First-principles data

Task: estimate the DFT-HSE06 result for a neutral oxygen monovacancy (next to 6 Zn) in MgZn3O4 [P21/m] (32-atom supercell, referenced to the pure elements) (remark: doubtful: it includes the strain energy of another functional's geometry).
Answer: defect formation energy 4.50 eV